Simulation summary

PbCdOS [No. 186]
functional: DFT-r2SCAN
enthalpy of formation: -0.94 eV per atom

C30H18N4O6 [P1]
functional: DFT-HSE06
calculated direct gap E$_{g}$^dir: 2.68 eV
calculated band gap with SOC: 2.64 eV